Calculated properties

SnO<sub>2</sub> in the amorphous state, reaction Sn-O + HCl → Sn-Cl + H-O of one molecule with one Sn-O bond, initial structure without the molecule, one site selected for a low TS, d(Sn–O) = 1.92 Å, ∠Sn–O–Sn = 140°, neighbors: 6 O (attacked Sn), 2 Sn (leaving O) by r²SCAN+rVV10 (remark: a learned potential made the glass) -> Bader charge on the attacked Sn atom 2.54 e, leaving O Bader charge -1.24 e